* Si3H8* → SiH3SiH2SiH2* + H* over Si-terminated NiSi2(111) in the presence of 5.2 CH2CHCH2 per nm², surface cell area 1.15 nm²: rev-vdW-DF2 (remark: the layer has a lower arrangement that the search missed; the surface itself rearranges; the search may have missed a lower arrangement of the layer; the barrier may be too low, as DFT didn't follow the whole path) dTS(Si-H), breaking bond 2.39 Å, magnitude of the TS imaginary frequency with the slab atoms held fixed 633 1/cm, Q_ads^TS (Bader, net) -0.38 e, ZPE(TS) − ZPE(reactant state) -0.13 eV
* SiH2Cl2* → SiHCl2* + H* on the Ni-terminated (100) surface of δ-Ni2Si (b < a < c setting) with 5.7 CO/nm² preadsorbed, surface cell area 1.05 nm²: rev-vdW-DF2 (remark: the layer rearranges into a higher form than its reference, and a lower one may exist) dTS(Si-H), breaking bond 2.16 Å, magnitude of the TS imaginary frequency with the slab atoms held fixed 388 1/cm, Q_ads^TS (Bader, net) -0.05 e, ZPE(TS) − ZPE(reactant state) -0.04 eV
* surface reaction SiH2I2* → SiHI2* + H* over CoSi(100) (Co/Si termination) at an iPr-dad coverage of 0.6 per nm², 1.56 nm² cell, iPr-dad: 1,4-diisopropyl-1,4-diazabutadiene: rev-vdW-DF2 dTS(Si-H), breaking bond 2.63 Å, magnitude of the TS imaginary frequency with the slab atoms held fixed 375 1/cm, Q_ads^TS (Bader, net) -0.36 e, ZPE(TS) − ZPE(reactant state) -0.06 eV
* surface reaction SiH4_ad → SiH3_ad + H_ad on Si-terminated MoSi2(112) (tetragonal phase) in the presence of 16.9 coadsorbed F per nm², surface cell area 1.24 nm²: rev-vdW-DF2 (remark: the layer has a lower arrangement that the search missed; the surface itself rearranges; the layer rearranges into a higher form than its reference, and a lower one may exist; may include a further rebuilding of the surface) dTS(Si-H), breaking bond 2.05 Å, magnitude of the TS imaginary frequency with the slab atoms held fixed 727 1/cm, Q_ads^TS (Bader, net) -0.12 e, ZPE(TS) − ZPE(reactant state) -0.02 eV
* reaction SiH3Cl* → SiH2Cl* + H* on Si-terminated IrSi(011) (axes b < a < c) precovered with 4.4 PF3 per nm², surface cell area 1.57 nm²: rev-vdW-DF2 dTS(Si-H), breaking bond 1.61 Å, magnitude of the TS imaginary frequency with the slab atoms held fixed 23 1/cm, Q_ads^TS (Bader, net) 0.10 e, ZPE(TS) − ZPE(reactant state) -0.01 eV